Simulation summary

We ran r²SCAN with half a core hole on an O atom (neighbours Ga at 1.83 Å (which has 4 O), Zn at 1.91 Å (4 O), Zn at 1.97 Å (4 O); 2.53 Å from the defect) at an O vacancy (charge 0; the missing O was bonded to 2 In and 2 Zn; nearest metals In at 1.6 Å, In at 1.9 Å, Zn at 2.4 Å, Zn at 3.1 Å and Ga at 3.6 Å) in low-density amorphous InGaZnO4 (5.53 g/cm³) (broadening = 1 eV, energy calibrated to expt. ZnO peak) (remark: such values missed their lab check; a learned potential made the glass) and found that its onset of the O K-edge absorption (where the cross-section reaches 0.25 Mb) is 532.23 eV, its centroid of the O K-edge absorption (over 528 to 548 eV) is 538.63 eV, its peak energy of the O K-edge absorption (1st of 3 peaks) is 534.9 eV, its peak energy of the O K-edge absorption (2nd of 3 peaks) is 543.5 eV and its peak energy of the O K-edge absorption (3rd of 3 peaks) is 547.1 eV.